Computed values

With RPBE ΔSCF on r2SCAN+rVV10 geometries, we obtain for a surface W atom (bonded to 10 W, and to 3 C of the adsorbate; 0.1 Å above the adsorbate-free surface's top heavy atom) beside reacted hexafluorobutadiene (split into 3 × F (on W) and C4F3 (on W)) on bare W(110) surface (at a coverage of 0.88/nm²) (remark: its lab check passed, but had no case like this; other products may be lower) an EB(W 4f7/2) (EF = 0, calibrated to one experimental line) of 31.40 eV and a W 4f7/2 chemical shift referenced to the substrate's own W 4f7/2 line of 0.01 eV.